Simulation summary

1. tetragonal MgBeSe2 (space group I-42d, No. 122), Si_Se center: r²SCAN, against HSE06's band edges donor ionization energy 2.21 eV, acceptor CTL w.r.t. VBM 2.01 eV, deepest defect level measured from the nearest band edge 1.64 eV
2. cubic SrTa2O6 (strontium metatantalate) (space group Pm-3, No. 200), (111) surface plane: band alignment in G0W0 (on r²SCAN's bands) ionization energy (G0W0) 7.16 eV, G0W0 electron affinity of the most stable surface 3.21 eV